Task: estimate the PET-OMAD-S (machine-learned potential) result for a sheet of lead chloride (remark: without LO-TO splitting).
Answer: highest optical phonon frequency at Γ 177 cm⁻¹

Task: estimate the RPBE result for Li2AgPd (space group #225) (remark: without LO-TO splitting).
Answer: highest optical phonon frequency at Γ 413 cm⁻¹

Q: What does SevenNet-0+D3(BJ) (machine-learned potential) give for BiIn3O6 (space group #146) (remark: without LO-TO splitting)?
A: The highest optical phonon frequency at Γ is 557 cm⁻¹.

Q: What does MACE-MPA-0 (machine-learned potential) give for GeSb2S4 (space group #119) (remark: without LO-TO splitting)?
A: The highest optical phonon frequency at Γ is 225 cm⁻¹.